Simulation summary

1. wurtzite gallium(III) nitride (P6₃mc), substitutional iron on the gallium site neighboring substitutional magnesium on the gallium site, charge -1, spin 5/2, about Cs symmetry, nucleus: Ga with 4 N at 1.91 to 1.96 Å, 3.21 Å from the atom with the most spin, mean of 2 alike: PBEsol on HSE06 geometries (remark: the isotropic part lacks core polarization) isotropic ⁶⁹Ga hyperfine coupling a 10.3 MHz, axial ⁶⁹Ga hyperfine coupling b (A∥ = a + 2b) 1.06 MHz
2. monoclinic gallia, substitutional hafnium on the gallium site neighboring the oxygen self-interstitial, charge 0, spin 1/2, on the Ga site with 6 O at a mean 2.00 Å, about C1 symmetry, nucleus: Ga with 4 O at 1.83 to 1.89 Å, 2.37 Å from the atom with the most spin: PBEsol on HSE06 geometries (remark: this charge is never the stable one; the isotropic part lacks core polarization) isotropic ⁶⁹Ga hyperfine coupling a -31.7 MHz, axial ⁶⁹Ga hyperfine coupling b (A∥ = a + 2b) -0.55 MHz